{"compound": "an O vacancy near the interface of SiO2 on 4H-SiC(1-100)", "system": "1.3 Å into the amorphous SiO2 from interface 1, at a site bonded to 2 Si", "method": "hybrid DFT (HSE06)", "remark": "one site in one model; one charge is only metastable; not converged with the cell's size; this method missed its lab check", "+1/0 trap level above the valence band edge of 4H-SiC [eV]": -1.11, "+1/0 transition level below the CBM of 4H-SiC [eV]": 4.24, "thermodynamic charge-state transition energy (+1/0) measured from the valence band top of amorphous SiO₂ [eV]": 1.07, "(+1/0) charge transition level below the CBM of amorphous SiO₂ [eV]": 6.40}